Simulation summary

CdTe, interstitial H by r2SCAN+rVV10 => Bader charge of the H atom (defect charge +1) -0.23 e, Bader charge of the H atom (defect charge -1) -0.45 e
Al4Sb3As (space group #215), H substitutional on Sb, alloy with ordered site occupancies by r2SCAN+rVV10 => Bader charge of the H atom (defect charge +2) -0.81 e, Bader charge of the H atom (defect charge 0) -0.83 e, Bader charge of the H atom (defect charge -1) -0.87 e, Bader charge of the H atom (defect charge -2) -0.88 e